wurtzite BeO, H interstitial defect, spin magnetic moments of 0 and 1 μB in charge states +1 and 0, respectively, metastable in charge state +1
functional: HSE06
remark: one charge is never the lowest (negative U)
generalized coordinate change ΔQ, charge states +1/0: 1.63 amu^½ Å
largest atom displacement on changing charge state, +1/0: 0.87 Å

amorphous In-Ga-Zn oxide (In:Ga:Zn = 1:2:1), O atom (bonded to 1 In, 1 Ga and 1 Zn at 1.86 to 2.17 Å), defect-free, quenched sample 7
functional: r2SCAN with semicore states
remark: such values missed their lab check; a learned potential made the glass
nuclear quadrupole coupling constant C_Q of ¹⁷O: 5.20 MHz

non-crystalline In-Zn oxide of metal composition In:Zn = 1:1, Zn atom (bonded to 4 O; 3.69 Å from the defect) at an O vacancy (charge 0; the missing O was bonded to 1 In and 2 Zn; nearest metals In at 1.2 Å, Zn at 1.8 Å, Zn at 1.8 Å, In at 3.4 Å and Zn at 3.5 Å)
functional: LAK on r2SCAN geometries
remark: such values missed their lab check; a learned potential made the glass
⁶⁷Zn quadrupole coupling constant (C_Q): 17.6 MHz

tantalum nitride (Ta4N3) (I4/mmm, tetragonal), C hopping between interstitial positions, via kick-out of N by C, along [001], the slowest diffusion direction
functional: r2SCAN + harmonic transition-state theory
remark: not checked against measurements; a lower path may have been missed
log10 diffusivity (m²/s, T = 100 °C): -66.8
log10 diffusivity (m²/s, T = 400 °C): -39.1
log10 diffusivity (m²/s, T = 800 °C): -26.2
activation energy for diffusion from the Arrhenius slope at 400 °C: 4.61 eV
log10 of the diffusion pre-exponential factor D0 (m²/s) at 400 °C: -4.6

alpha-Ge, C at a substitutional site next to a H interstitial defect, at the measured lattice, charge 0, C3v symmetry, local vibrational mode: the 3rd highest of 4, 2-fold degenerate
functional: r2SCAN
fraction of the mode's kinetic energy localized on the defect's C atom: 0.85
fraction of the mode's kinetic energy localized on the defect's H atom: 0.06
mode KE fraction on one Ge at 2.06 Å from defect C (max. of 3 values): 0.03
fraction of the mode's kinetic energy on a Ge atom 2.06 Å from the defect's C atom (2nd largest fraction among 3 such atoms): 0.03
3rd largest fractional contribution to the mode kinetic energy among the 3 Ge neighbors 2.06 Å away from the C of the defect: 0.03

amorphous indium gallium zinc oxide with an atomic ratio of In:Ga:Zn = 1:4:1, H atom (neighbours Ga at 1.58 Å (which has 3 O), Ga at 1.93 Å (4 O); nearest O at 2.52 and 2.67 Å) at an O vacancy holding one H (charge -1; as H on metal; the missing O was bonded to 1 In and 2 Ga; nearest metals Ga at 1.8 Å, Ga at 2.0 Å, In at 2.5 Å, Zn at 3.3 Å and Ga at 3.4 Å)
functional: r2SCAN
remark: such values missed their lab check, which had only other elements; a learned potential made the glass; it may ionize in a larger cell; metals trap two of the electrons, and in HSE06 such forms are almost never as stable as charge +1
²H quadrupolar coupling constant (C_Q): 0.090 MHz
electric field gradient asymmetry parameter: 0.09

magnesium zinc selenide (MgZnSe2) (P-4m2, tetragonal), Al interstitial defect, ordered structure, atoms exchanged with the bulk elements
functional: r2SCAN+rVV10 with HSE06 band edges
remark: a lower state may be missing; an unsure finite-size correction; not checked against measurements
energy of defect formation with the Fermi level at the gap centre: 1.95 eV
equilibrium charge state for a mid-gap Fermi level: 3 e

3C-CSi (F-43m, cubic), C interstitial, 3C polytype, charge +1, D2 but nearly D2d symmetry, local vibrational mode: the only one, mainly a stretch of C-C
functional: RPBE at r2SCAN's lattice
harm. freq.: 1556 cm-1

SiHI2 on Si-terminated IrSi(011) (cell axes b < a < c) pre-covered with 5.1 F/nm², periodic surface cell of 1.57 square nanometres
functional: rev-vdW-DF2
shortest I-Ir distance (adsorbate I, surface Ir): 2.75 Å
shortest Si-Ir distance (adsorbate Si, surface Ir): 2.29 Å
longest I–Si bond in the adsorbed species: 2.78 Å
internal Si-H bond length of the adsorbate: 1.49 Å

non-crystalline Ga-Zn oxide of metal composition Ga:Zn = 1:1, O atom (bonded to 2 Ga and 1 Zn; 3.48 Å from the defect) at interstitial H (charge -1; as a hydroxyl; nearest metals Zn at 2.4 Å, Zn at 2.5 Å, Ga at 2.6 Å, Ga at 2.7 Å and Zn at 2.7 Å)
functional: r2SCAN
remark: not checked against measurements; a learned potential made the glass; metals trap two of the electrons; includes a lasting rearrangement of the glass; without the cell's charged background, about 0.2 eV higher per unit of positive charge; with the core hole its sign may differ
ΔEB(O 1s, initial state) with respect to the pristine-film O average: 0.00 eV
O 1s BE shift (initial state only, same atom, defective minus pristine): -0.03 eV

SiH2I2(ads) → SiHI2(ads) + H(ads) on Ni-terminated δ-Ni2Si(100) (axes b < a < c), Cl-precovered at 5.7 nm⁻², periodic surface cell of 1.05 square nanometres
functional: r2SCAN+rVV10//rev-vdW-DF2
remark: the same calculation in rev-vdW-DF2 missed its lab check on clean surfaces' barriers
reverse reaction barrier with respect to separately adsorbed products: 0.81 eV
Ea,app (from the gas-phase reactant): -1.64 eV
change in apparent activation energy relative to the clean surface, both measured from the gas phase: 1.12 eV

bare Si0.5Ge0.5(100), with buckled dimers (p(2×2)), C atom (bonded to O, and to Si of the surface) of intact adsorbed CO, coverage 0.82 per nm²
functional: PBEsol ΔSCF on r2SCAN+rVV10 geometries
remark: not checked against measurements; one random arrangement of the alloy; less sure, as electrons probably drifted into a level that the hole pulls down
C 1s BE shift (reference: C attached to O in CO vapor): -5.01 eV

an O vacancy with added S near the interface of amorphous SiO2 on amorphous InGaZnO4 (model 2), 1.3 Å into the amorphous InGaZnO4 from interface 2
functional: TASK
remark: one site in one model; the glass itself may hold the carrier; the passivant doesn't stay bonded at the defect; includes a wider rearrangement of the stack; an unsure charge correction; its depth differs with its charge; the same calculation in HSE06 missed its lab check
(+6/+4) charge transition level above the a-InGaZnO4 VBM: 0.95 eV

bare CoSi2(111), ending in a Si-Co-Si trilayer, ordered monolayer of the amine C4H11N (R-NH2 → RNH2*, R = butyl), 5.47 molecules/nm², 2 per cell
functional: BEEF-vdW on rev-vdW-DF2 geometries
remark: not checked against measurements
work function of the bare surface: 5.36 eV

product-side complex on the gas-phase ligand-exchange pathway from Ni(CH2CHCH2)2 + GeH4 to NiH(CH2CHCH2) + GeH3CH2CHCH2, spin-zero state
functional: ωB97X-D3(BJ)
entropy relative to the separated reactants at 298 K and 1 bar: -134.6 J/(mol K)
bond length d_C–H of the additional bond between the two reacting species: 2.24 Å
C-H Mayer bond order (extra bond between the reactants): 0.15
Hirshfeld charge of the first reactant fragment: 0.00 e

decomposition of CH3CH2CH2CH2* into CH3CH2CH2CH* and H* over Si/Ti-terminated TiSi2(131) in the C54 phase (lattice constants ordered a < b < c)
functional: rev-vdW-DF2
transition-state C–H bond length for the bond being broken: 1.93 Å
modulus of the imaginary harmonic frequency of the transition structure on a rigid slab: 308 cm-1
net atomic Bader charges summed over the adsorbate in the transition state: -1.45 e
change in forward activation energy on including zero-point energy: -0.17 eV

gaseous TaF5(PH3), name: pentafluoro(phosphine)tantalum
functional: binary-encounter-Bethe (BEB) theory on G0W0 levels//ωB97X-D3(BJ)
remark: not checked against measurements
total electron-impact ionization cross section Q_ion(15 eV): 0.266 Å²
total electron-impact ionization cross section Q_ion(20 eV): 2.64 Å²
total electron-impact ionization cross section Q_ion(30 eV): 7.04 Å²
total electron-impact ionization cross section Q_ion(50 eV): 11.4 Å²
total electron-impact ionization cross section Q_ion(70 eV): 13.2 Å²
total electron-impact ionization cross section Q_ion(100 eV): 13.8 Å²

α-cristobalite SiO2(101) slab with 4.9 single Si–OH groups per square nanometer of surface, reaction O-AlMeCl* + H2O2 → O-AlCl(OOH)* + CH4 (co-reactant's ligand exchange; following O-H* + AlMe2Cl → O-AlMeCl* + CH4; the grafted Al is bonded to one O and one OH of the surface), computational cell spanning 1.63 nm^2
functional: RPBE//r2SCAN+rVV10
remark: r2SCAN+rVV10 missed its lab check on barriers
reaction barrier with respect to the adsorbed initial state: 0.98 eV
transition-state energy relative to the separated reactants: 0.61 eV
transition-state energy relative to the adsorbed products: 1.81 eV

alpha-Al2O3 (R-3c), Ca on Al's site next to Zr on Al's site, in its lowest form at each charge
functional: DD-r2SCAN
remark: not checked against measurements
minimum principal component of the elastic dipole tensor for q = 0 (positive = expansive): 29.4 eV
middle principal value of the elastic dipole tensor Pij at q = 0 (positive = expands the crystal): 44.3 eV
largest eigenvalue of the defect force-dipole tensor at charge 0 (positive when the defect expands the lattice): 44.3 eV

bixbyite In2O3, Ir-on-In substitution, charge +3, spin 3/2, on the In site with 6 O at a mean 2.18 Å, about S6 symmetry, nucleus: In with 6 O at 2.16 to 2.24 Å, 5.08 Å from the atom with the most spin, mean of 6 alike
functional: r2SCAN on HSE06 geometries
quadrupolar coupling constant CQ of ¹¹⁵In: 149 MHz
spin-up minus spin-down electron count in the atom's Voronoi cell: 0.000 electrons

non-crystalline Ga-Zn oxide of metal composition Ga:Zn = 5:1, O atom (bonded to 2 Ga and 1 Zn; 3.71 Å from the defect) at interstitial H (charge -1; as H on metal; nearest metals Ga at 1.6 Å, Ga at 1.6 Å, Ga at 2.9 Å, Ga at 3.0 Å and Ga at 3.3 Å)
functional: HSE06 on r2SCAN geometries
remark: such values missed their lab check; a learned potential made the glass; usually not the lowest form at this charge
nuclear quadrupole coupling constant C_Q of ¹⁷O: 6.22 MHz

vanadium nitride (V2N) (P-31m, trigonal), Pt dissolved, chemical potentials bounded by the elemental phases or spontaneous vacancy formation, competing compounds not considered
functional: RPBE on r2SCAN geometries
remark: the same calculation in r2SCAN missed its lab check
equilibrium activation energy for diffusion by the V vacancy mechanism, relative to its most stable site (V-rich limit): 4.52 eV
equilibrium activation energy Q for diffusion via V vacancies in the N-rich limit, measured from its lowest-energy site: 3.25 eV

HfZrO4 (Pc), F on O's site next to F on O's site, polar orthorhombic phase, Hf and Zr in alternate (001) planes, charge +1, spin 1/2, on the O site with 1 Hf and 2 Zr at a mean 2.11 Å and the O site with 2 Hf and 1 Zr at a mean 2.11 Å, about C1 symmetry, nucleus: O with 2 Hf at 2.02 to 2.15 Å and 1 Zr at 2.14 Å, 3.52 Å from the atom with the most spin
functional: HSE06
remark: this charge is never the stable one
¹⁷O A-tensor eigenvalue of smallest magnitude: -14.5 MHz
intermediate-magnitude principal value of the ¹⁷O hyperfine tensor: -14.6 MHz
largest-magnitude principal value of the ¹⁷O hyperfine tensor: -21.8 MHz
core spin-polarisation contribution to A_iso(¹⁷O): 1.51 MHz

amorphous indium gallium zinc oxide with an atomic ratio of In:Ga:Zn = 3:2:1, O atom (bonded to 2 In and 1 Ga; to 2 In and 2 Ga without the defect; 2.58 Å from the defect) at interstitial H (charge -1; as H on metal; nearest metals Ga at 1.7 Å, In at 2.1 Å, In at 2.1 Å, In at 2.9 Å and Ga at 3.2 Å)
functional: HSE06 on r2SCAN geometries
remark: such values missed their lab check; a learned potential made the glass; usually not the lowest form at this charge
nuclear quadrupole coupling constant C_Q of ¹⁷O: 2.75 MHz